Computed values

## wurtzite CdS (P6₃mc) with an Br-for-S substitution of 6.25%, 1.2×10²¹ per cm³, periodic impurity array (q = 0), undoped r2SCAN+rVV10 latt. params., w/o SOC
HSE06 on r2SCAN geometries results
remark: not checked against measurements
shift of the valence band maximum on doping, referenced to the host atomic cores: -0.048 eV
band-unfolding weight of the VBM state: 87 %
Br character of the VBM: 0.5 %
ΔE_CBM (doped minus undoped, host cores aligned): -0.223 eV
unfolded weight at the conduction band edge E_c: 99 %
Br character of the CBM: 1.9 %